Simulation summary

rhombohedral Ag2Sn2Te3 [R-3m, no. 166] | HSE06+D3 | ΔEf: -0.21 eV per atom
rhombohedral silicon carbide (SiC) [R-3m, no. 166] | HSE06 hybrid DFT (remark: or more) | HSE06-calculated hole mass mh along the highest-mass direction: 50 mₑ